DFT results

According to a constant relaxation time in r2SCAN, KAuTe (No. 63) (temperature: 600, doping: 20) has an n-type Seebeck coefficient S (CRTA, n = 10²⁰ cm⁻³, T = 600 K) of -141 uV/K and a Seebeck coefficient at 600 K and a hole concentration of 10²⁰ cm⁻³ in the constant relaxation time approximation of 252 uV/K. At the HSE06 level, NaInSnTe$_{4}$ (No. 82) shows a computed direct gap E$_{g}$^dir of 2.22 eV.